Calculated properties

At the PBE0@PBE level, an ultrathin sheet of rhombohedral tungsten disulfide (3 monolayers) (remark: doubtful) shows an electron affinity of 3.28 eV.